DFT results

crystal & symmetry & case & functional & remark & result \\
\hline
La5As4S & Fmmm, No. 69 & - & PBEsol & - & near-Fermi-level density of states (DOS, window half-width ≈ 0.4 eV) 0.251 states/eV per atom \\
sulphotsumoite (Bi3Te2S) & - & tantalum substituting for bismuth (Ta_Bi) (next to 3 Bi), site fraction 1/18 & B3LYP & doubtful & calculated largest Eg near the Fermi energy 0.535 eV; calculated energy separation between the highest filled and lowest empty states 0.535 eV \\
scandium tin oxide Sc6Sn2O & - & thin (0001)-oriented layer, thickness: approx. 10 Å, indexing: ordered cell, substitution: Ga for outermost Sc & HSE12s & - & work function φ 3.9 eV \\
hafnium tantalum vanadium carbide HfTaVC2 & R3m, No. 160 & (11-20) surface, 6.2-Å-thick slab & HSE06 & - & near-Fermi-level density of states (DOS, window half-width ≈ 0.2 eV) 0.318 states/eV per atom \\
Li7VN4 & P42/nmc & neutral N-on-Li antisite (next to 4 Li, 4 N and 2 V), 48-atom cell, from the pure elements & PET-OMat-S (machine-learned potential) & - & formation enthalpy 3.1 eV \\
Au-In-Sn compound Au4InSn2 & Pbam, No. 55 & - & MACE-MPA-0 (machine-learned potential) & doubtful: it relaxed to a cell whose proportions differ from the given one's by over 8% & shear modulus (VRH average) 5.86 GPa; E_Hill 16.93 GPa; isotropic Poisson ratio (VRH) 0.443; longitudinal wave velocity of the polycrystalline aggregate 2.227 km/s; polycrystalline shear wave velocity 0.712 km/s; elastic Debye temperature θD 84.42 K \\
SnSiO3 & R-3, No. 148 & neutral oxygen self-interstitial (O_i), 30 atoms per supercell & DD-r²SCANH & - & calculated largest Eg near the Fermi energy 4.397 eV; calculated energy separation between the highest filled and lowest empty states 4.397 eV \\
(101)-oriented Rb2NiBr4Cl2 surface & I4/mmm, No. 139 & 17.3-Å-thick slab & PBEsol & - & surface energy σ 0.1 J/m² \\
AlB2-type NbB2 & P6/mmm, No. 191 & fluorine substituting for boron (F_B), site fraction 1/16 & PBEsol & - & near-Fermi-level density of states (DOS, window half-width ≈ 0.4 eV) 0.269 states/eV per atom \\
strontium calcium oxide SrCaO4 & C2, No. 5 & lanthanum substituting for calcium (La_Ca), site fraction 1/9 & HSE06 & - & calculated largest Eg near the Fermi energy 3.212 eV; calculated energy separation between the highest filled and lowest empty states 3.212 eV; total spin magnetic moment of the cell 1 μ_B; highest spin magnetic moment among all atomic sites 0.544 μ_B \\
strontium lithium silver oxide SrLiAgO2 & P-4m2, No. 115 & - & SevenNet-0 (machine-learned potential) & - & elastic stiffness coefficient c11 93.01 GPa; elastic stiffness coefficient c12 33.15 GPa; elastic stiffness coefficient c13 55.17 GPa; elastic stiffness coefficient c33 166.0 GPa; elastic stiffness coefficient c44 -8.19 GPa; highest Γ-point phonon frequency of the simulation cell 656.1 cm^-1 \\
Pd-Ag-Bi compound Pd6AgBi & P4/mmm, No. 123 & - & PBEsol & - & elastic stiffness coefficient c33 196.8 GPa; elastic stiffness coefficient c44 59.64 GPa; isotropic Poisson ratio (VRH) 0.397; longitudinal wave velocity of the polycrystalline aggregate 4.167 km/s; polycrystalline shear wave velocity 1.726 km/s; elastic Debye temperature θD 231.3 K \\
Mg-Rh-Cu compound Mg5Rh6Cu & Immm, No. 71 & - & PBEsol & - & lowest zone-center optical phonon frequency (negative if imaginary) 60.04 cm^-1 \\
Mg-Zn-Ga-Al compound MgZnGaAl2 & I4mm, No. 107 & indium substituting for magnesium (In_Mg), site fraction 1/5 & mBEEF & - & near-Fermi-level density of states (DOS, window half-width ≈ 0.4 eV) 0.225 states/eV per atom \\
Sc3C2Sb & P63/mmc & neutral Sc vacancy (6-fold site), 36-atom cell, from the pure elements & r2SCAN & - & formation enthalpy 8.7 eV \\
Ca2AlGeAs & P2_1/m, No. 11 & - & PBEsol+D3(BJ) & doubtful: it includes the strain energy of another functional's geometry & E_f -0.8 eV/atom \\
sodium lithium rhodium hydride Na2LiRhH6 & Fm-3m, No. 225 & - & PBEsol+DMFT & - & calculated VBM–CBM gap 2.9 eV \\
V-Au compound VAu3 & Pmmn, No. 59 & niobium substituting for vanadium (Nb_V), site fraction 1/8 & PBEsol & - & near-Fermi-level density of states (DOS, window half-width ≈ 0.4 eV) 0.830 states/eV per atom; spin polarisation of the electronic states near the Fermi level 9.73 %; total spin magnetic moment of the cell 1.984 μ_B; highest spin magnetic moment among all atomic sites 2.106 μ_B \\
Ti2InN MAX phase & - & arsenic substituting for indium (As_In), 12.5% As doping & mBEEF & - & near-Fermi-level density of states (DOS, window half-width ≈ 0.4 eV) 0.533 states/eV per atom \\
Cs2IrF6 & Fm-3m & - & r²SCAN+D3(BJ) & doubtful: the run may have ended in a false, metastable or unconverged electronic or spin state & near-Fermi-level density of states (DOS, window half-width ≈ 0.4 eV) 0.491 states/eV per atom; spin polarisation of the electronic states near the Fermi level -90.06 % \\
CrCo2Zn2 & I4/mmm & neutral Cr-on-Zn antisite, 25-atom cell, from the pure elements & BEEF-vdW & doubtful: it includes the strain energy of another functional's geometry & formation enthalpy 0.9 eV \\
ZnInAsTe & R3m, No. 160 & - & HSE06 & - & lattice constant a 4.332 Å; c-axis lattice parameter 21.27 Å; density 5.516 g/cm3; avg. NN distance rNN 2.554 Å; minimum interatomic distance 2.453 Å \\
Zr-Nb-Pd compound Zr4NbPd3 & P4/mmm, No. 123 & (110) surface, 4.8-Å-thick slab & HSEsol & doubtful: it includes the strain energy of another functional's geometry & surface energy σ 1.7 J/m² \\
niobium silicide Nb3Si2 & P4/mbm, No. 127 & lead substituting for silicon (Pb_Si), site fraction 1/12 & r2SCAN & - & ΔE_sub 3.5 eV \\
Ti-Rh compound Ti3Rh & Cmcm, No. 63 & (001) surface, 4.4-Å-thick slab & HSE06 & doubtful: it includes the strain energy of another functional's geometry & surface energy σ 2.2 J/m² \\
Ra2TeH2 & I4/mmm, No. 139 & - & vdW-DF2 & - & V/N 32 A^3/atom \\
Nb-W-Co compound Nb7WCo16 & P-43m, No. 215 & - & r2SCAN & - & near-Fermi-level density of states (DOS, window half-width ≈ 0.4 eV) 1.448 states/eV per atom \\
La-Co-Ga compound LaCoGa6 & P4/mmm, No. 123 & - & r2SCAN & - & near-Fermi-level density of states (DOS, window half-width ≈ 0.4 eV) 0.396 states/eV per atom \\
Mg-Y-Zn compound Mg4Y5Zn & P4/mmm, No. 123 & (101) surface, 10.8-Å-thick slab & HSE06 & - & calculated VBM–CBM gap 0.0 eV \\
ScVP2O8 & C2/m, No. 12 & neutral oxygen vacancy defect (Va_O) (site 2 of 3), 36 atoms per supercell & PBEsol & - & total spin magnetic moment of the cell 6 μ_B; highest spin magnetic moment among all atomic sites 1.567 μ_B \\
La4N2O & R-3m, No. 166 & - & MACE-MPA-0 (machine-learned potential) & - & V/N 21 A^3/atom \\
Zr-Ta-Ru compound ZrTa5Ru6 & P2/m, No. 10 & - & PET-MAD-S 1.6 (machine-learned potential) & without LO-TO splitting & top zone-centre optical mode 240 cm^-1 \\